Calculated properties

r²SCAN gives VCr2C in Cmcm, no. 63 a minimum principal-axis bare plasma energy ħω_p,min of 2.87 eV, a lowest bulk plasmon energy of 11.89 eV and a width of the energy range where the principal components of Re ε differ in sign of 0.00 eV.
r2SCAN with HSE06 band edges gives the Nb_{W} defect in double perovskite Ca2MgWO6 (under the most favorable growth conditions for the defect) a formation energy at the VBM for charge state 0 of 1.75 eV and a formation energy at the VBM for charge state -1 of 2.86 eV.